Simulation summary

When the hafnium tantalum titanium nitride HfTaTi2N4 (space group Pmmm) is calculated with hybrid DFT (HSE06), the calculated E_g is 0.0 eV.
Experimentally, Bi2Sn2O7 (phase not stated) at ambient pressure has an optical gap of 2.75 eV (Tauc plot, hydrothermal powder, UV-vis diffuse reflectance). We ran evGW0@PBEsol on the bismuth tin oxide Bi2Sn2O7 (space group C2/m) (at 12 GPa) and found that its calculated E_g is 2.8 eV.